DFT results

tetragonal Co$_4$Rh in I4/m, tetragonal
functional: r²SCAN
log-log slope of magnetic moment versus volume: 0.37
bulk modulus B: 213 GPa